TaCsI₆ (space group #148) by HSE06 → calculated band gap 1.89 eV
Ta₂NaO₅ (space group #65) by r2SCAN+rVV10, for the best-conducting or the mean polarisation → energy of the lowest plasmon for the best-conducting or the mean polarisation 2.34 eV
Li3PbSn2 (space group P4/mmm) by r2SCAN → resistivity at 300 K 11.5 μΩ cm
ZnLi₂SiO₄ (space group #7) by r2SCAN+rVV10 → formation energy -2.53 eV per atom
SnLu₂Se₄ (space group #227) by r2SCAN+rVV10 → mean electron effective mass 0.68 electron masses
C15 CaPt2 (space group Fd-3m) by r2SCAN → logarithmic mean energy of the phonons that couple in r2SCAN 11.2 meV, London penetration depth without defects 49 nm, coherence length without defects in r2SCAN 562 nm, product of λ and the phonons' mean square energy in r2SCAN 78 meV²
RuLaSi₃ (space group #107) by r2SCAN → resistivity at 300 K of a square wire 8 nm wide in r2SCAN 33.8 μΩ cm
WOsCs₂O₈ (space group #121), gap: HSE06, wavelength: 589, thickness: 500 by an independent-particle absorption spectrum (r2SCAN, shifted to HSE06's gap) → calculated height of the onset of absorption above the band gap 0.01 eV, spread of the onset of absorption between polarisations 0.01 eV